Simulation summary

rev-vdW-DF2 run on clean 2×1-reconstructed Si(001) surface, band of the umbrella of CH3 bonded to Si (one mode per cell) at the reacting site after the step SiH3CH3(g) → SiH2CH3* + H* (at neighbouring atoms of two dimers in one row (bare Si and bare Ge)), in-plane cell area of 2.4 nm² (remark: not checked against measurements; the product may have lower forms) finished: IR intensity per cell from the dynamic dipole normal to the surface = 2.0 km/mol
rev-vdW-DF2 run on α-Al2O3(0001) (hydroxylated, bridging OH: 15.3 nm⁻²), band of the rock of CH3 bonded to N (mixed with the bend of OH bonded to two Al; the 2nd highest in wavenumber of 3 such; 2 modes per cell) at the reacting site after the step O-H* + SiMe2(NMe2)2 → O-SiMe2(NMe2)* + HNMe2, in-plane cell area of 1.4 nm² (remark: not checked against measurements; the product may have lower forms) finished: IR intensity per cell from the dynamic dipole normal to the surface = 2.9 km/mol
PBEsol run on (101) surface of α-cristobalite SiO2 with 4.9 NH2 groups per nm², band of the twist of NH2 bonded to Hf and Si (mixed with the rock of NH2 bonded to Hf and Si; one mode per cell) at the reacting site after the step N-H* + Hf(NEtMe)4 → N-Hf(NEtMe)3* + HNEtMe, in-plane cell area of 1.6 nm² (remark: not checked against measurements; one of several forms of this termination; the product may have lower forms; rough, from few k-points) finished: IR intensity per cell summed over both in-plane directions = 0.4 km/mol
r2SCAN+rVV10 run on hydroxylated monoclinic HfO2(-111), with 2.3 terminal OH and 2.3 bridging OH per nm², band of the bend of OH bonded to two Hf (the highest in wavenumber of 4 such; one mode per cell) at the reacting site before the step (O)2HfCl2* + H2O → (O)2HfCl(OH)* + HCl (earlier: HfCl4 binds at O-H and loses Cl as HCl, then the grafted group loses Cl as HCl to another O-H), 1.3 nm² cell (remark: not checked against measurements) finished: IR intensity per cell from the dynamic dipole normal to the surface = 1.1 km/mol
r2SCAN+rVV10 run on hydroxyl-terminated beta-Ga2O3(010) with 5.8 terminal and 5.8 bridged OH per nm², band of the O-H stretch of weakly hydrogen-bonded OH bonded to Ga (2 modes per cell), in-plane cell area of 1.4 nm² (remark: not checked against measurements; noisy force constants) finished: IR intensity per cell from the dynamic dipole normal to the surface = 11 km/mol
rev-vdW-DF2 run on amorphous Si3N4 slab bearing 4.3 NH2 and 4.3 NH per square nanometer of surface, band of the antisymmetric Si-N stretch of NH bonded to two Si (one mode per cell), in-plane cell area of 1.2 nm² (remark: not checked against measurements; one small patch, and a learned potential made the glass) finished: IR intensity per cell from the dynamic dipole normal to the surface = 0.0 km/mol
r2SCAN+rVV10 run on fully passivated Ge(100)-2×1 with one OH on each dimer atom along one side of the row and one H on each along the other, band of the twist of CH2 bonded to C and N (mixed with the rock of CH3 bonded to C; the lower in wavenumber of 2 such; 2 modes per cell) at the reacting site after the step O-H* + Hf(NEtMe)4 → O-Hf(NEtMe)3* + HNEtMe, in-plane cell area of 1.3 nm² (remark: not checked against measurements; this method's intensities are noisy on Si and Ge, and weak ones by twofold or more; the product may have lower forms) finished: IR intensity per cell from the dynamic dipole normal to the surface = 1.0 km/mol
PBEsol run on AlN(10-10), with one NH2 on each top Al and one H on each top N, band of the bend of NH bonded to three Al (the highest in wavenumber of 4 such; one mode per cell) at the reacting site after the step N-H* + SiMe3(NMe2) → N-SiMe3* + HNMe2, 0.9 nm² cell (remark: not checked against measurements; the product may have lower forms) finished: IR intensity per cell from the dynamic dipole normal to the surface = 0.0 km/mol
r2SCAN+rVV10 run on hydroxylated tetragonal SrTiO3(001), SrO-ended, with 3.3 OH that bridge two Sr and 3.3 lattice OH per nm², band of the bend of OH bonded to two Sr and Ti (the lower in wavenumber of 2 such; 4 modes per cell), 1.2 nm² cell (remark: not checked against measurements; the real surface's full reconstruction is left out) finished: IR intensity per cell from the dynamic dipole normal to the surface = 0.0 km/mol
rev-vdW-DF2 run on pristine Mo(110) slab, band of the in-plane vibration of H bonded to three Mo (mixed with the up-and-down vibration of H bonded to three Mo; the lower in wavenumber of 2 such; one mode per cell) at the reacting site before the step Cl* + H* → HCl (earlier: HCl dissociates at a bond to H), in-plane cell area of 1.1 nm² (remark: not checked against measurements) finished: IR intensity per cell from the dynamic dipole normal to the surface = 0.3 km/mol